Calculated properties

pristine Ru(0001) against a methylated amorphous SiO2 model of SiOCH bearing 2.8 Si-CH3 and 1.4 OH groups per nm², initial uptake of tricarbonyl(trimethylenemethane)ruthenium after the inhibitor CF3COOH (100 Pa; a full layer wherever it stays), precursor gas at 10 Pa by transition-state theory on rev-vdW-DF2//r2SCAN+rVV10 (no better than guessing on published processes) (remark: this method missed its lab check on sticking probabilities; first steps on ideal surfaces, not a film's selectivity; one patch of a glass that a learned potential made; the slab may have a lower form; this approach missed its lab check on selectivity) -> log10 of the uptake rate on Ru(0001) over that on SiOCH (150 °C) -30.3